First-principles data

MgAu3B [Pm-3m, cubic] by DFT-HSE06 → near-Fermi-level density of states (DOS, window half-width ≈ 0.2 eV) 0.226 states/eV per atom
TiPtAl2 [P4/mmm] by DFT-PBEsol → C13 134.8 GPa, C33 179.3 GPa, C44 111.6 GPa, free-carrier plasma energy in the c direction 4.014 eV, direction-averaged ρλ 21.17 10⁻¹⁶ Ω m², bulk resistivity × MFP, basal plane 23.05 10⁻¹⁶ Ω m²
TiCoGe [P-62m, hexagonal], under biaxial strain of +1.2% in the (0001) plane by BEEF-vdW → volume 14.0 Å3/atom
L12 TaRh3 [Pm-3m], +1.2% uniaxial strain along [001] by HISS+SOC → frequency of the lowest Γ-point optical mode (negative values denote imaginary frequencies) 125.3 cm⁻¹